At the HSE06 on r2SCAN geometries level, zinc(II) oxide (ZnO) (P63mc) (wurtzite structure, under a constant hydrostatic pressure of 8 GPa, in shear on (0001) along [1-100], other stresses relaxed, stress and strain counted from the hydrostatic state) (remark: on a coarse k-mesh that may miss the band edges) shows a band gap (at r2SCAN's highest stress) of 2.43 eV.
According to HSE06 on r2SCAN geometries, indium(III) phosphide (InP) (P63mc) (wurtzite structure, in shear on (0001) along [1-100], other stresses relaxed) (remark: on a coarse k-mesh that may miss the band edges) has a band gap (at r2SCAN's highest stress) of 0.69 eV.
At the r2SCAN level, titania (TiO2) (P42/mnm) (rutile-type structure, in shear on (010) along [001], other stresses relaxed) (remark: past the first instability in r2SCAN; on a coarse k-mesh that may miss the band edges) shows a band gap (at r2SCAN's highest stress) of 1.68 eV.